According to PET-OMat-S+D3(BJ) (machine-learned potential), monoclinic Ga2InTe2Se in Cm, No. 8 has an E_form of -0.35 eV atom⁻¹.
At the r²SCAN+SOC level, tetragonal PdCaBN in P4/nmm, No. 129 (remark: doubtful: it includes the strain energy of another functional's geometry) shows an E_form of -1.04 eV atom⁻¹.
At the HSE level, a free-standing 2D crystal of rhombohedral ScGeBiTe4 in R3m, No. 160 (1L) (remark: doubtful: it includes the strain energy of another functional's geometry) shows an E_form of -0.58 eV atom⁻¹.
At the MACE-MPA-0 (machine-learned potential) level, monoclinic Ga6Nb4TiHf in C2/m, No. 12 shows an E_form of -0.33 eV atom⁻¹.
According to r²SCAN+rVV10, MnNi4Si4Ge2 in C2 (remark: doubtful: it includes the strain energy of another functional's geometry) has an E_form of -0.19 eV atom⁻¹.
According to SG4, monoclinic Ru2Y4Mg3 in P2/m, No. 10 (remark: doubtful: it includes the strain energy of another functional's geometry) has an E_form of -0.15 eV atom⁻¹.
At the HSE level, Cs2RbAg3As2 in R-3m shows an E_form of -0.39 eV atom⁻¹.
At the GGA-PBEsol level, monoclinic Zn2CdO3 in Cc, No. 9 shows an E_form of -1.30 eV atom⁻¹.
According to GGA-PBEsol, monoclinic Y2C3N6 in C2/m, No. 12 has an E_form of -0.84 eV atom⁻¹.
At the GGA-PBEsol level, orthorhombic Sc8Si4CN in Cmmm, No. 65 shows an E_form of -0.91 eV atom⁻¹.
According to PET-OMAD-S (machine-learned potential), cubic AgHf3 in Pm-3n, No. 223 has an E_form of 0.05 eV atom⁻¹.
At the LDA level, WSSe in Pnnm (remark: doubtful: it includes the strain energy of another functional's geometry) shows an E_form of -0.81 eV atom⁻¹.